First-principles data

When C5H5ClIP (P2_1/m, monoclinic) is calculated with r2SCAN+D3(BJ), the enthalpy of formation is -0.02 eV atom⁻¹.
We ran PET-OMAD-S (machine-learned potential) on Ba2Sc2S5 (Ima2, orthorhombic) and found that its enthalpy of formation is -2.02 eV atom⁻¹.
When MgYCu2 (Fm-3m) is calculated with HSE06 (remark: doubtful: it includes the strain energy of another functional's geometry), the enthalpy of formation is -0.19 eV atom⁻¹.
When GeSc2S2Te2 (Pmm2, orthorhombic) is calculated with PBEsol, the enthalpy of formation is -1.03 eV atom⁻¹.
We ran BEEF-vdW on BeHgCuSe3 (Imm2, orthorhombic) (remark: doubtful: it includes the strain energy of another functional's geometry) and found that its enthalpy of formation is -0.24 eV atom⁻¹.
We ran LDA on TiNbF6 (Fm-3m, cubic) (remark: doubtful: it includes the strain energy of another functional's geometry) and found that its enthalpy of formation is -3.17 eV atom⁻¹.
We ran r²SCAN on InGa5B2P8 (R3m) and found that its enthalpy of formation is -0.27 eV atom⁻¹.
When KSc2Br6 (P-31m, trigonal) is calculated with PBEsol, the enthalpy of formation is -1.84 eV atom⁻¹.
We ran optB88-vdW on Ba2Pd2SeS3 (C2, monoclinic) (remark: doubtful: it includes the strain energy of another functional's geometry) and found that its enthalpy of formation is -1.49 eV atom⁻¹.
We ran r²SCAN on Au2SnP2 (P-3m1) and found that its enthalpy of formation is 0.17 eV atom⁻¹.
When YCd2Al2 (I4/mmm, tetragonal) is calculated with r2SCAN+SOC, the enthalpy of formation is -0.24 eV atom⁻¹.
When Y4Hf3Ti3O18 (Cm) is calculated with HSE06 (remark: doubtful: it includes the strain energy of another functional's geometry), the enthalpy of formation is -3.51 eV atom⁻¹.